First-principles data

At the HSE06 level, a vacant Si site near the boundary between SiO2 and a Si(111) substrate (Si side of interface 2, 7.8 Å in, site bound to 4 Si) (remark: one site in one model; a nearby site is lower; a lower state of another sort isn't counted; this method missed its lab check) shows a (0/-1) charge transition level above the Si VBM of 0.80 eV, an E_CBM(Si) − ε(0/-1) of 0.32 eV, a (0/-1) charge transition level above the VBM of amorphous SiO2 of 4.45 eV, a trap level (0/-1) below EC of a-SiO2 of 3.02 eV, a (-1/-2) charge transition level above the Si VBM of 1.00 eV and an E_CBM(Si) − ε(-1/-2) of 0.13 eV.

According to HISS, interstitial H near the interface of Si3N4 on Si(111) (0.1 Å into the amorphous Si3N4 from interface 2, bonded to 1 N at charge +1, bonded to 1 Si at charge -1) (remark: one site in one model; the same calculation in HSE06 missed its lab check) has a (+1/0) charge transition level above the Si VBM of 0.68 eV and a (0/-1) charge transition level above the Si VBM of 1.01 eV.

According to TASK, N vacancy close to the Si(001)/Si4O5N2 interface (1.7 Å from interface 1 in a-Si4O5N2, coordinated by 3 Si) (remark: one site in one model; the carrier is trapped on other atoms nearby; its rebonding leaves an atom further out short of a bond; the same calculation in HSE06 missed its lab check) has a (+1/0) charge transition level above the Si VBM of 0.29 eV.

According to r2SCAN, interstitial H near the interface of HfSiO4 on Si(001) (0.2 Å into the amorphous HfSiO4 from interface 2, the lower (001) face of Si against HfSiO4, bonded to 1 O at charge +1, bonded to 1 Si at charge -1) (remark: one site in one model; its depth differs with its charge; the same calculation in HSE06 missed its lab check) has a (+1/0) charge transition level above the Si VBM of 0.24 eV.